{"compound": "hexagonal RbMnH3", "space_group": "P6_3/mmc, #194", "method": "r²SCAN", "remark": "With all its spins parallel, the crystal lies 34 meV per spin above this order in r2SCAN, which is far less than in the model. So its spins don't follow the model, and none of these values can be relied on", "mean field temperature [K]": 863, "Curie Weiss temperature [K]": -911}
{"compound": "triclinic Rb2In2(Te4O10)(TeO3)2", "space_group": "P-1, #2", "method": "r²SCAN", "distance to the next valence band [eV]": 0.01}
{"compound": "C13H15NOS2", "space_group": "P21", "method": "r²SCAN+rVV10", "elastic constant (C46) [GPa]": 3.2}
{"compound": "Sm3TaO7", "space_group": "Cmcm", "method": "r²SCAN", "elastic constant (C11) [GPa]": 251, "elastic constant (C12) [GPa]": 104, "elastic constant (C13) [GPa]": 108, "elastic constant (C22) [GPa]": 291, "elastic constant (C23) [GPa]": 122, "elastic constant (C33) [GPa]": 323}